{"compound": "Fe2 Rh1", "space_group": "No. 63", "method": "r²SCAN", "ħω_p (intraband, unscreened) [eV]": 5.70, "smallest principal Drude plasma energy ħω_p [eV]": 5.35, "solar absorptance of an opaque sample [%]": 40, "T_lum (film thickness 10 nm) [%]": 19, "energy width ΔE of the hyperbolic window [eV]": 0.00, "⟨ε2^inter⟩ (800–2500 nm)": 27}
{"compound": "C8H12F6N4O6S2Zn", "space_group": "No. 2", "method": "r²SCAN+rVV10", "elastic constant C24 [GPa]": 1.3, "elastic constant C25 [GPa]": -1.8, "elastic constant C26 [GPa]": -1.9, "elastic constant C34 [GPa]": -2.3, "elastic constant C35 [GPa]": -1.8, "elastic constant C36 [GPa]": 0.5}
{"compound": "Cu1 Mn1 Pt6", "space_group": "No. 225", "method": "r²SCAN", "NN Mn–Pt separation [Å]": 2.75, "NN Pt–Cu separation [Å]": 2.75}
{"compound": "Ga2 La2 Rh1", "space_group": "No. 12", "method": "r²SCAN", "optical reflectivity R at 450 nm [%]": 53, "optical reflectivity R at 550 nm [%]": 55, "optical reflectivity R at 633 nm [%]": 55, "optical reflectivity R at 650 nm [%]": 55}
{"compound": "Ba5Pd2Bi", "space_group": "I4/mcm", "method": "r²SCAN", "B0 [GPa]": 24}
{"compound": "P4 Th3 Y1", "space_group": "No. 221", "method": "r²SCAN", "NN Th–P separation [Å]": 2.92, "NN Y–P separation [Å]": 2.92}
{"compound": "Cl7 I1 Nb3", "space_group": "No. 156", "method": "r²SCAN+rVV10", "pressure coefficient of the band gap dE_g/dP [meV/GPa]": 14.4, "calculated volume deformation potential of the band gap aV [eV]": -0.24, "calculated direct band gap deformation potential ∂Eg,dir/∂ln V [eV]": 0.33, "logarithmic volume derivative of the magnetic moment": 0.26, "bulk modulus [GPa]": 16.9}
{"compound": "Ga1 Ni12 Zn3", "space_group": "No. 123", "method": "r²SCAN", "DOS at EF [per eV per atom]": 0.63}
{"compound": "Co1 Ga1 Mn1 Pt1", "space_group": "No. 216", "method": "r²SCAN", "NN Co–Ga separation [Å]": 2.59, "NN Mn–Co separation [Å]": 2.59, "NN Mn–Pt separation [Å]": 2.59}
{"compound": "Co1 F1 Li8 O5", "space_group": "No. 1", "method": "r²SCAN+U", "energy above the ground-state hull [meV per atom]": 53, "calculated density [g/cm^3]": 2.52}
{"compound": "O12 P3 V2", "space_group": "No. 2", "method": "r²SCAN+U shifted to the HSE06 gap", "calculated E_onset − Eg [eV]": 0.02, "direct absorption onset at α = 10 μm⁻¹ [eV]": 2.39, "direct optical absorption coefficient α at λ = 589 nm [per μm]": 3.9, "ideal solar conversion efficiency of a 0.5 micron thick PV cell without phonon-assisted absorption [%]": 19.9}
{"compound": "Br1 Mg1 O2 Sb1", "space_group": "No. 11", "method": "r²SCAN+rVV10", "Br 4p orbital occupancy per atom": 5.6, "centroid of the occupied Br 4p PDOS (E_VBM = 0) [eV]": -2.42}
{"compound": "I6 In2 Na1 Pm1", "space_group": "No. 146", "method": "r²SCAN+rVV10 shifted to the HSE06 gap", "index of refraction at 589 nm for light polarized perpendicular to the c-axis": 2.34, "real part of the refractive index for E ∥ c at 589 nm": 2.25}
{"compound": "Al2 Hf1 Nb1", "space_group": "No. 123", "method": "r²SCAN", "DOS at EF [per eV per atom]": 0.49}
{"compound": "C9H16O5Si2", "space_group": "No. 15", "method": "r²SCAN+rVV10", "elastic constant C11 [GPa]": 24.4, "elastic constant C12 [GPa]": 4.9, "elastic constant C13 [GPa]": 7.8, "elastic constant C22 [GPa]": 31.5, "elastic constant C23 [GPa]": -0.1, "elastic constant C33 [GPa]": 30.1}
{"compound": "Pd4 Sb4 Ti3", "space_group": "No. 6", "method": "r²SCAN", "Ti 3d orbital occupancy per atom": 2.9, "DOS-weighted average of E − EF over occupied Ti 3d states [eV]": -1.76, "Pd 4d orbital occupancy per atom": 9.3, "DOS-weighted average of E − EF over occupied Pd 4d states [eV]": -3.61, "Sb 5s orbital occupancy per atom": 1.6, "DOS-weighted average of E − EF over occupied Sb 5s states [eV]": -10.17}
{"compound": "Zr2Ru5GeSi2", "space_group": "P4/mbm", "method": "r²SCAN", "ħω_p (intraband, unscreened) [eV]": 2.46, "smallest principal Drude plasma energy ħω_p [eV]": 1.10, "lowest plasmon energy [eV]": 20.99, "solar absorptance of an opaque sample [%]": 50, "T_lum (film thickness 10 nm) [%]": 23, "energy width ΔE of the hyperbolic window [eV]": 0.37}
{"compound": "CaZr4Ir5", "space_group": "P4/mmm", "method": "r²SCAN", "absorption cross section per particle volume (C_abs/V) for a small sphere immersed in water, 400 to 700 nm [μm²/μm³]": 16, "absorption cross section per particle volume (C_abs/V) for a small sphere immersed in water, 700 to 1350 nm [μm²/μm³]": 6.0}
{"compound": "Ba2 Bi1 O5 Rb1", "space_group": "No. 71", "method": "r²SCAN", "unsigned quadrupole coupling constant (QCC) of Ba [MHz]": 49.3, "highest-frequency Ba NQR line [MHz]": 28.2, "bismuth electric field gradient (Vzz) [×10²¹ V/m²]": 31.0, "quadrupole asymmetry parameter for bismuth": 0.51, "unsigned quadrupole coupling constant (QCC) of Bi [MHz]": 316, "highest-frequency Bi NQR line [MHz]": 51.6}
{"compound": "BaCaSn", "space_group": "P4/nmm", "method": "r²SCAN", "me* (DOS) [mₑ]": 0.29, "300 K effective density of conduction-band states NC [cm⁻³]": 3.8e+18, "splitting between the lowest and second-lowest conduction bands [eV]": 0.48, "valence-band hole effective mass [mₑ]": 1.1, "mh* (DOS) [mₑ]": 2.2, "VB effective density of states at 300 K [cm⁻³]": 8.2e+19}
{"compound": "Pt5 V1", "space_group": "No. 65", "method": "r²SCAN", "B0 [GPa]": 256}
{"compound": "Al12 Ca1 Pt6", "space_group": "No. 166", "method": "r²SCAN", "optical reflectivity R at 450 nm [%]": 55, "optical reflectivity R at 550 nm [%]": 55, "optical reflectivity R at 633 nm [%]": 54, "optical reflectivity R at 650 nm [%]": 54}
{"compound": "Ni4 Ti1 Zn5", "space_group": "No. 123", "method": "r²SCAN", "mean Bader effective charge QB of Ti [e]": 0.97, "mean Bader effective charge QB of Ni [e]": -0.25, "mean Bader effective charge QB of Zn [e]": 0.00}
{"compound": "Ge2 Mg2 Rh1", "space_group": "No. 12", "method": "r²SCAN", "absorption cross section per particle volume (C_abs/V) for a small sphere immersed in water, 400 to 700 nm [μm²/μm³]": 16, "absorption cross section per particle volume (C_abs/V) for a small sphere immersed in water, 700 to 1350 nm [μm²/μm³]": 6.3}